First-principles data

zincblende mercury telluride
functional: PBE+D4
remark: doubtful
polycrystalline longitudinal elastic wave velocity v_l: 2.632 km/s
transverse acoustic velocity v_T in polycrystalline form: 1.129 km/s
Θ_D (elastic): 115.3 K
experiment: longitudinal speed of sound 2.76 km/s (298 K), Debye temperature 141.5 K

Ga3Al3AsP5 in Cm
functional: GFN1-xTB (tight binding)
polycrystalline longitudinal elastic wave velocity v_l: 5.784 km/s
transverse acoustic velocity v_T in polycrystalline form: 3.284 km/s
Θ_D (elastic): 388.0 K

SnSiGe2O8 in P-1
functional: DFT-PBEsol
polycrystalline longitudinal elastic wave velocity v_l: 8.233 km/s
transverse acoustic velocity v_T in polycrystalline form: 4.670 km/s
Θ_D (elastic): 725.7 K

SnGeSi2O8 in Pm
functional: DFT-PBEsol
polycrystalline longitudinal elastic wave velocity v_l: 8.828 km/s
transverse acoustic velocity v_T in polycrystalline form: 5.050 km/s
Θ_D (elastic): 794.9 K